According to AM05, MoNbN2 (P-6m2, no. 187) has a near-Fermi-level density of states (DOS, window half-width ≈ 0.2 eV) of 0.457 states/eV per atom and a mean Fermi speed of 3.845 10⁵ m/s.